First-principles data

With PBE, we obtain for a sheet of Mg3CdI8 an average nearest-neighbour interatomic distance of 2.961 Å, a vertical height h between the lowest and highest atoms of 3.384 Å, a unit-cell parameter a of 8.478 Å, an average distance d_avg from Cd to the 6 nearest atoms of 3.019 Å and an average distance d_avg from Mg to the 6 nearest atoms of 2.957 Å.

Calculations on a (101̄1)-oriented surface of Co₂PdSi₆ in No. 164 (12.4 Å thick layer) with LDA yield an average nearest-neighbour interatomic distance of 2.279 Å, a slab thickness between the outermost nuclei of 10.84 Å and a smallest interatomic separation of 2.211 Å.

Calculations on a (112̄0)-oriented surface of PbSi₇ in No. 160 (9.9 Å thick layer) with PBEsol yield an average nearest-neighbour interatomic distance of 2.372 Å, a slab thickness between the outermost nuclei of 9.453 Å and a smallest interatomic separation of 2.286 Å.

With PBE, we obtain for the (111) surface of Cu2O in Pn-3m (10.0 Å film) an average nearest-neighbour interatomic distance of 1.858 Å, a slab thickness between the outermost nuclei of 8.845 Å and a smallest interatomic separation of 1.831 Å.

Calculations on the (11-20) surface of MnB2 in P6/mmm (7.5 Å film) with PBE (remark: not the ground state) yield an average nearest-neighbour interatomic distance of 1.876 Å, a slab thickness between the outermost nuclei of 6.041 Å and a smallest interatomic separation of 1.654 Å.

Calculations on the (111) surface of antifluorite Mg2Sn in Fm-3m (15.6 Å film) with PBEsol yield an average nearest-neighbour interatomic distance of 2.878 Å, a slab thickness between the outermost nuclei of 13.08 Å and a smallest interatomic separation of 2.819 Å.

With PBE, we obtain for the (010) surface of TiPtSi in Pnma (5.7 Å film) an average nearest-neighbour interatomic distance of 2.463 Å, a slab thickness between the outermost nuclei of 4.141 Å and a smallest interatomic separation of 2.336 Å.

With PBEsol, we obtain for a (101̄0)-oriented surface of cadmoselite (CdSe) (11.2 Å thick layer) an average nearest-neighbour interatomic distance of 2.582 Å, a slab thickness between the outermost nuclei of 9.194 Å and a smallest interatomic separation of 2.517 Å.

With r²SCAN, we obtain for the (010) surface of BeHgZnTe3 in Cm (4.3 Å film) an average nearest-neighbour interatomic distance of 2.474 Å, a slab thickness between the outermost nuclei of 2.593 Å and a smallest interatomic separation of 2.355 Å.

Calculations on a (112̄0)-oriented surface of ordered PbS₀.₅Se₀.₅ in No. 166 (8.6 Å thick layer) with PBE yield an average nearest-neighbour interatomic distance of 2.786 Å, a slab thickness between the outermost nuclei of 6.493 Å and a smallest interatomic separation of 2.747 Å.

Calculations on a (1 1 0)-oriented surface of chalcopyrite Ga₀.₅Al₀.₅P (9.6 Å thick layer) with PBEsol yield an average nearest-neighbour interatomic distance of 2.339 Å, a slab thickness between the outermost nuclei of 8.120 Å and a smallest interatomic separation of 2.314 Å.

Calculations on a (0 0 1)-oriented surface of HfCdO₃ in No. 12 (14.1 Å thick layer) with PBE yield an average nearest-neighbour interatomic distance of 2.065 Å, a slab thickness between the outermost nuclei of 11.65 Å and a smallest interatomic separation of 1.897 Å.

With PBEsol, we obtain for the (11-20) surface of Al2CS in P3m1 (6.9 Å film) an average nearest-neighbour interatomic distance of 1.993 Å, a slab thickness between the outermost nuclei of 5.618 Å and a smallest interatomic separation of 1.839 Å.

Calculations on a (112̄0)-oriented surface of WC-type MoN (8.6 Å thick layer) with PBE yield an average nearest-neighbour interatomic distance of 2.125 Å, a slab thickness between the outermost nuclei of 7.066 Å and a smallest interatomic separation of 2.085 Å.

With PBE, we obtain for a (1 0 0)-oriented surface of Cu₄AgCo₂ in No. 12 (5.3 Å thick layer) an average nearest-neighbour interatomic distance of 2.475 Å, a slab thickness between the outermost nuclei of 4.581 Å and a smallest interatomic separation of 2.243 Å.

Calculations on a (112̄0)-oriented surface of Al₄InP₃As₂ in No. 160 (4.0 Å thick layer) with PBE yield an average nearest-neighbour interatomic distance of 2.359 Å, a slab thickness between the outermost nuclei of 2.684 Å and a smallest interatomic separation of 2.303 Å.

Calculations on a (0 0 1)-oriented surface of ordered Hf₀.₅Ti₀.₅O₂ in No. 113 (12.3 Å thick layer) with PBEsol yield an average nearest-neighbour interatomic distance of 1.884 Å, a slab thickness between the outermost nuclei of 10.86 Å and a smallest interatomic separation of 1.824 Å.

With PBE+D3(BJ), we obtain for a 2D sheet of ordered PtS₀.₂₅Se₁.₇₅ in No. 6 (thickness 1 layer) an average nearest-neighbour interatomic distance of 2.477 Å, a vertical height h between the lowest and highest atoms of 2.688 Å, a unit-cell parameter a of 6.381 Å and a lattice parameter b of 7.368 Å.

Calculations on a (112̄0)-oriented surface of Zn₂Cd₃S₃Se₂ in No. 160 (6.1 Å thick layer) with PBEsol yield an average nearest-neighbour interatomic distance of 2.379 Å, a slab thickness between the outermost nuclei of 4.427 Å and a smallest interatomic separation of 2.245 Å.

Calculations on the (100) surface of Al4N3F3 in C2 (4.1 Å film) with PBEsol yield an average nearest-neighbour interatomic distance of 1.864 Å, a slab thickness between the outermost nuclei of 3.105 Å and a smallest interatomic separation of 1.819 Å.

Calculations on a (1 1 0)-oriented surface of Al₂NiMn in No. 123 (7.8 Å thick layer) with LDA yield an average nearest-neighbour interatomic distance of 2.422 Å, a slab thickness between the outermost nuclei of 6.102 Å and a smallest interatomic separation of 2.374 Å.

With PBEsol, we obtain for a (112̄0)-oriented surface of NbKS₂ in No. 194 (6.8 Å thick layer) an average nearest-neighbour interatomic distance of 2.556 Å, a slab thickness between the outermost nuclei of 6.448 Å and a smallest interatomic separation of 2.362 Å.

With PBEsol, we obtain for a (0 1 0)-oriented surface of PtGe₂ in No. 58 (12.4 Å thick layer) an average nearest-neighbour interatomic distance of 2.478 Å, a slab thickness between the outermost nuclei of 10.72 Å and a smallest interatomic separation of 2.445 Å.

With PBEsol, we obtain for a (0 1 0)-oriented surface of ordered In₀.₅Ga₀.₅N in No. 8 (5.0 Å thick layer) an average nearest-neighbour interatomic distance of 1.946 Å, a slab thickness between the outermost nuclei of 3.621 Å and a smallest interatomic separation of 1.854 Å.